Calculated properties

We ran r²SCAN on CuLi2SiS4 in #31 and found that its total magnetic moment per atom is 0.00 Bohr magnetons per atom.
When NbTiGe2Sb2 in #99 is calculated with r²SCAN, the formation energy from the elements is -0.41 eV/atom.
When FeBON in P4/nmm is calculated with r²SCAN, the Re ε_r at 633 nm wavelength is 1.3 and the imaginary part of the relative permittivity at 633 nm is 7.2.
When Pt4Mg4La3 in #71 is calculated with r²SCAN, the mean Bader charge on lanthanum atoms is 1.48 e, the mean Bader charge on magnesium atoms is 1.47 e and the mean Bader charge on platinum atoms is -2.58 e.
When Ga2SrBr6 in #146 is calculated with r2SCAN+rVV10, the m_e* is 1.10 m_0.
When CuSc3O in #127 is calculated with r²SCAN, the elastic tensor component C11 is 207 GPa, the elastic tensor component C12 is 59.9 GPa, the elastic tensor component C13 is 66.2 GPa, the elastic tensor component C33 is 205 GPa, the elastic tensor component C44 is 71.6 GPa and the elastic tensor component C66 is 58.8 GPa.
When CuCo5Hf6 in #71 is calculated with r²SCAN, the magnitude of the Hf spin magnetic moment with spin-orbit coupling is 0.20 Bohr magnetons, the magnitude of the Co spin magnetic moment with spin-orbit coupling is 1.44 Bohr magnetons and the net spin moment with SOC is 4.25 μB per formula unit.
When UKRb2Se4 in #10 is calculated with r2SCAN+rVV10, the principal component of the electric field gradient at the potassium site is -1.60 ×10²¹ V/m², the η_Q(K) is 0.82, the magnitude of the K quadrupole coupling constant is 2.33 MHz and the max. NQR freq. (K) is 1.29 MHz.